Computed values

We ran DFT-PBEsol on Sn2AgLi2 (space group I41/amd, #141) and found that its electronic density of states near the Fermi level (within about 0.2 eV) is 0.244 states/eV per atom. When a Nb_Mo center (next to 6 S) in ordered MoS1.5Te0.5 (space group P3m1, #156) (1 in 8) is calculated with r2SCAN+D3(BJ), the substitutional energy is -1.14 eV. When CdI2-type iron(II) bromide (space group P-3m1, #164) is calculated with rev-vdW-DF2, the electronic density of states near the Fermi level (within about 0.4 eV) is 0.882 states/eV per atom, the spin polarisation near the Fermi level is -98.17 % and the maximum local spin moment is 3.452 μ_B. Experiment gives it an ordered moment of 4.4 μB (CdI2 type, for Fe, extrapolated to 0 K). When the (001) surface of Ru (space group Fm-3m) (5.6 Å film) is calculated with DFT-PBE, the electronic density of states near the Fermi level (within about 0.2 eV) is 1.808 states/eV per atom. When a (0 1 0)-oriented surface of ordered W0.8Mo0.2 (space group Fmmm, #69) (4.5 Å film) is calculated with revPBE, the work function is 4.24 eV. We ran DFT-PBEsol on zircon thorium germanate and found that its C44 is 52.28 GPa, its highest Γ-point phonon frequency of the simulation cell is 803.5 1/cm, its Poisson's ratio (Voigt–Reuss–Hill average) is 0.352, its longitudinal wave speed cL in a polycrystal is 5.779 km/s, its polycrystalline shear wave velocity is 2.764 km/s and its Debye characteristic temperature from elastic data is 381.6 K. We ran vdW-DF-cx on Cd6S3TeSe2 (space group P31m, #157) and found that its direction-averaged hole mass mh (harmonic mean) is 0.225 m_0 and its energy relative to the composition-weighted average of Cd2SSe and Cd2STe in their P3m1 forms is -0.984 meV per atom. When ordered Cd0.5Hg0.5Se (space group P3m1, #156) is calculated with DFT-PBEsol, the atomic volume is 28.6 Å3/atom.